Calculated properties

PET-OMat-S (machine-learned potential) gives Co6ZrSi4 in P-6m2 an atomic volume of 12.0 Å³/atom. DFT (PBEsol) predicts that Sr3Ga2Cu2O5Se2 in I4/mmm (+0.5% axial strain in the [100] direction) has an atomic volume of 14.7 Å³/atom.